{"formula": "Cs2TiBr5I", "sg": "No. 107", "case": "-0.5% biaxial strain in the (110) plane", "xc": "PBEsol", "remark": "doubtful", "static k value": 9}